{"compound": "CsPtNiF5", "space_group": "Imma", "method": "r²SCAN", "largest spin moment on one atom [μB]": 1.740}
{"compound": "CsMnInF6", "space_group": "Imma, #74", "method": "r²SCAN", "largest spin moment on one atom [μB]": 4.610}
{"compound": "MgCdNiF6", "space_group": "P-31c, #163", "method": "PBE+U", "largest spin moment on one atom [μB]": 1.840}
{"compound": "MnCl2", "space_group": "P-3m1, #164", "system": "cell parameters taken from TiCl2", "method": "LDA", "largest spin moment on one atom [μB]": 4.605}
{"compound": "Ca2CoGe2O7", "space_group": "P-42_1m, #113", "method": "r²SCAN", "largest spin moment on one atom [μB]": 2.640}
{"compound": "Bi2FeAlO6", "space_group": "P4/mmm, #123", "method": "GGA-PBE", "remark": "doubtful", "largest spin moment on one atom [μB]": 2.151}
{"compound": "Fe2S3O12", "space_group": "R-3, #148", "experiment": "Fe2S3O12 (monoclinic, P21/c): ordered moment = 4.52 μB (for Fe, neutron diffraction)", "method": "GGA-PBE", "largest spin moment on one atom [μB]": 3.975}
{"compound": "BiVBr6", "system": "sheet, +1% uniaxial strain along a shortest lattice vector", "method": "WC", "largest spin moment on one atom [μB]": 1.859}